Formula; Symmetry; Method; Magnetic moment [μB per atom]
Gd2GeWO8; No. 82; DFT-r2SCAN; 0.00
EuPtIn4; No. 63; DFT-r2SCAN; 0.00
TlPuSn2I8; No. 10; r²SCAN+U; 0.42
CaCrAs2; R-3m; DFT-r2SCAN; 0.00
BaGd2Si3O10; No. 11; DFT-r2SCAN; 0.00
Rb3YU2Te6; No. 12; r²SCAN+rVV10; 0.50
Pb2TcBr8; No. 12; r²SCAN+rVV10; 0.00
MgFeSb; No. 129; DFT-r2SCAN; 0.00